Simulation summary

formula & case & theory & E$_{ZPE}$ [eV] \\
\hline
gaseous SiF3(NMe2) & name: (dimethylamino)trifluorosilane & ωB97X-D3(BJ) & 2.538 \\